Calculated properties

With DFT-LDA, we obtain for Mg3TeSe2 (Immm) ((010)-plane biaxial strain: +1%) a theoretical band gap of 0.68 eV. Calculations on SnCN2 (P6_3/mmc) with SevenNet-l3i5 (machine-learned potential) yield a volume of 16.8 Å^3/atom. With DFT (PBEsol), we obtain for Ba3WO6 (Fm-3m) (pressure: 5 GPa) an electron band mass of 0.64 m_e. With HSE03, we obtain for Cd2InVAs4 (I-4) ((001)-plane biaxial strain: -0.75%) a theoretical band gap of 0.27 eV.